According to ωB97M-V//r2SCAN+rVV10, OH adsorbed on amorphous Al2O3 with 7.2 F per nm² (coverage 0.90 per nm², intact) (remark: not checked against measurements; one small patch, and a learned potential made the glass; the surface is metastable, as it has a lower form) has an adsorption energy (negative if bound) of -1.63 eV.